DFT results

According to RPBE, an isolated Mg adatom at the B-type step (triangular microfacet) on Pt(111) (remark: the same calculation in r2SCAN+rVV10 missed its lab check on barriers) has an upper-terrace diffusion barrier (hopping) of 0.125 eV and an E$_{ES}$ (hopping), descent saddle relative to terrace saddle of 0.375 eV.